Calculations on a copper-on-hafnium substitution (CuHf) in monoclinic hafnium(IV) oxide (P2_1/c, monoclinic) (spin magnetic moments of 2 and 1 μB in charge states -1 and -2, respectively, metastable in charge state -2) with DFT (r2SCAN) (remark: the spin is unsure; the host also self-traps holes; from an extrapolated curve; such barriers missed their lab check, and real ones can be far lower) yield a classical hole-capture energy barrier from the crossing of the configuration-coordinate curves, initial charge -2 of 0.19 eV.